compound	space group	case	functional	remark	result
wurtzite GaN	P63mc	O on N's site next to P on N's site, charge +1, atom: Ga with 2 N at 1.91 Å, 1 O at 2.02 Å and 1 P at 2.20 Å, 2.0 Å from the defect	DFT (r2SCAN)	-	Bader charge of Ga (ground state) 1.47 e; change in the Bader charge of Ga (from the perfect crystal) -0.14 e
pristine β-Ga$_{2}$O$_{3}$(010)	-	surface Ga atom (bonded to 3 O, and to Cl of the adsorbate; 0.1 Å above the adsorbate-free surface's top heavy atom) beside the adsorbed product of the step MoO2Cl2 → MoO2Cl* + Cl*, θ = 0.73 nm⁻²	r2SCAN on r2SCAN+rVV10 geometries	the surface is metastable, as it has a lower form; the product may have lower forms	Bader charge of Ga (ground state) 1.80 e; Bader charge of Ga (with the core hole, counting its charge) 2.16 e
IGZO	P2/m	gallium-nitrogen pair (GaZn–NO), Ga/Zn row ordering, q = 0, O site with 2 Ga neighbors at 1.89–1.90 Å and 2 Zn neighbors at 1.99–2.34 Å	DFT (r2SCAN)	-	Bader charge of Ga (one atom 1.0 Å from the defect's centre) 1.90 e; Bader charge of O (mean over 3 atoms 2.2 Å from the defect's centre) -1.32 e; Bader charge of Ga (mean over 2 atoms 2.4 Å from the defect's centre) 1.82 e; Bader charge of Zn (one atom 2.4 Å from the defect's centre) 1.26 e; Bader charge of O (one atom 3.0 Å from the defect's centre) -1.29 e; Bader charge of O (mean over 2 atoms 3.4 Å from the defect's centre) -1.30 e
zinc-blende GaAs	F-43m	interstitial H, charge +1, atom: Ga with 1 H at 1.87 Å and 3 As at 2.40 Å, 1.9 Å from the defect	DFT (r2SCAN)	-	Bader charge of Ga (ground state) 0.66 e; change in the Bader charge of Ga (from the perfect crystal) -0.01 e